First-principles data

Within rev-vdW-DF2 with spin-orbit coupling, a single sheet of InTe in the GaSe structure type on a polar single sheet of Ga₂Se₃ in the α-In₂Se₃ structure type (√3×√3 on 2×2 cells, rotated by 30°, the polar layer strained to fit, the polar layer's dipole towards GaSe-type InTe, which lies on its fourfold side) (remark: not checked against measurements) is found to have a conduction band offset (GaSe-type InTe's edge minus the polar layer's) of -0.280 eV and a conduction band edge of GaSe-type InTe relative to the vacuum below the polar layer of -5.356 eV.
Within r2SCAN+rVV10, a monolayer of PtSe₂ atop a polar In₂Te₃ monolayer isostructural with α-In₂Se₃ ((2×2)/(√3×√3)R30° supercell, polar layer strained to match, polarization pointing toward PtSe₂ on its tetrahedral side) (remark: not checked against measurements) is found to have a ΔE_C (PtSe₂ − polar layer) of -0.504 eV and a vacuum-aligned CBM of PtSe₂ (vacuum reference below the polar layer) of -5.244 eV.